Simulation summary

We ran HSE on C6H7ClCoN2O3 in P21/c and found that its calculated bandgap in the monolayer limit is 2.73 eV.
When PtPd2Se6 in C2/m is calculated with r2SCAN+rVV10, the calculated bandgap in the monolayer limit is 0.98 eV, the calculated minimum direct band gap of the monolayer is 1.00 eV and the calculated monolayer band gap with spin-orbit coupling is 0.80 eV.
We ran r2SCAN+U+rVV10 on CrI3 in R-3 and found that its calculated bandgap in the monolayer limit is 1.38 eV and its calculated monolayer band gap with spin-orbit coupling is 1.00 eV.
When C12H13CdNO6S2 in P21 is calculated with HSE, the calculated bandgap in the monolayer limit is 5.18 eV.
When HgBiO2Br in P21/m is calculated with HSE, the calculated bandgap in the monolayer limit is 3.75 eV.
When BiLaOS2 in P4/nmm is calculated with HSE, the calculated bandgap in the monolayer limit is 1.34 eV.
When C6H4CuN5 in P-1 is calculated with HSE, the calculated bandgap in the monolayer limit is 3.06 eV.
We ran HSE on Na2Mg(SO3)2·2H2O in P-1 and found that its calculated bandgap in the monolayer limit is 5.63 eV.